B3LYP-D4/C-PCM gives the fifth transition state in the aqueous cleavage of the W-O bond of WO2(OH)-OWO2OH (a cluster model of WO3) by H2O2 (keeping its O-O bond) (3 further explicit waters, etchant at 1 mol/L, a path on which the metal first binds the new group; at this point: W-O breaks) a W–O distance to the leaving group of 3.104 Å and a magnitude of the imaginary frequency ν‡ of 68 1/cm. B3LYP-D4/C-PCM predicts that the second transition state in the aqueous cleavage of the W-O bond of WO2(OH)-OWO2OH (a cluster model of WO3) by HF (1 further explicit water, etchant at 1 mol/L, a path on which the metal first binds the new group; at this point: W-O breaks) (remark: the vibrations don't confirm a saddle) has a W–O distance to the leaving group of 3.129 Å.